DFT results

PET-OMAD-S (machine-learned potential) predicts that wurtzite SiGe (space group P63mc) has an energy relative to the Cc phase of 5.14 meV atom⁻¹.
r2SCAN+D3(BJ) gives α-quartz silica (remark: doubtful: it includes the strain energy of another functional's geometry) an energy relative to the Cc phase of -19.73 meV atom⁻¹.